BiScO₄ (space group P2/c, no. 13), reaction: release_O2 by the RPA on a reaction (on r2SCAN's orbitals, with some energies from r2SCAN) (remark: from its rivals and with the correction of another form of a product) -> reaction energy for O₂ release in the random phase approximation 0.04 eV per molecule